DFT results

Formula & Space group & System & Method & Remark & γ_surf [J/m²] \\
\hline
orthorhombic SrMg2O3 & Immm, #71 & (010) surface plane, 6.2 Å film & SevenNet-0+D3(BJ) (machine-learned potential) & - & 1.2 \\
monoclinic Ca5Pt2 & C2/c, #15 & (001) surface plane, 11.2 Å film & r²SCAN+SOC & doubtful: it includes the strain energy of another functional's geometry & 0.8 \\
orthorhombic Ba2Pt3 & Cmce, #64 & (110) surface plane, 7.3 Å film & HSE06 hybrid DFT & doubtful: it includes the strain energy of another functional's geometry & 0.9 \\
trigonal Mg6IrPd2 & P-3m1, #164 & (10-10) surface plane, 7.9 Å film & optB86b-vdW & doubtful: it includes the strain energy of another functional's geometry & 1.2 \\
orthorhombic FeGaGe & Fddd, #70 & (010) surface plane, 4.3 Å film & HSE06 hybrid DFT & doubtful: it includes the strain energy of another functional's geometry & 0.8 \\
tetragonal Sc2Zr2Ag & I4/mmm, #139 & (110) surface plane, 6.7 Å film & DFT-LDA & doubtful: it includes the strain energy of another functional's geometry & 1.4 \\
hexagonal Ru3Ir & P-6m2, #187 & (11-20) surface plane, 4.0 Å film & HSE06 hybrid DFT & doubtful: it includes the strain energy of another functional's geometry & 3.5 \\
rhombohedral IrCu3 & R-3m, #166 & (11-20) surface plane, 6.5 Å film & MACE-MPA-0 (machine-learned potential) & - & 1.8 \\